| compound | symmetry | method | remark | mixing enthalpy with respect to Cm In₂GaAlO₆ and Cm Lu₂GaAlO₆ [meV/atom] |
|---|---|---|---|---|
| monoclinic AlGaInLuO₆ | Cm | DFT-r2SCAN | doubtful: it includes the strain energy of another functional's geometry | -2.954 |